gas-phase reaction of Pt(CH3)2(CO) with HCl giving the oxidative-addition product PtH(CH3)2Cl(CO) | transition-state theory with Eckart tunneling on ωB97M-V//ωB97X-D3(BJ) (remark: this method missed its lab check on rates; overstated, as the saddle lies below the reactants; may be far slower at low pressure) | log10 of the high-pressure-limit rate constant (cm³ molecule⁻¹ s⁻¹) at 100 °C -13.6 | log10 of the high-pressure-limit rate constant (cm³ molecule⁻¹ s⁻¹) at 200 °C -13.5 | log10 of the high-pressure-limit rate constant (cm³ molecule⁻¹ s⁻¹) at 300 °C -13.4 | log10 of the high-pressure-limit rate constant (cm³ molecule⁻¹ s⁻¹) at 400 °C -13.3
gas-phase silylation Pt(CH3)2(cod) + SiH4 → Pt(SiH3)(CH3)(cod) + CH4, cod: 1,5-cyclooctadiene | transition-state theory with Eckart tunneling on PBE0-D3(BJ)//ωB97X-D3(BJ) (remark: not checked against measurements) | log10 of the high-pressure-limit rate constant (cm³ molecule⁻¹ s⁻¹) at 100 °C -22.9 | log10 of the high-pressure-limit rate constant (cm³ molecule⁻¹ s⁻¹) at 200 °C -21.1 | log10 of the high-pressure-limit rate constant (cm³ molecule⁻¹ s⁻¹) at 300 °C -19.8 | log10 of the high-pressure-limit rate constant (cm³ molecule⁻¹ s⁻¹) at 400 °C -18.9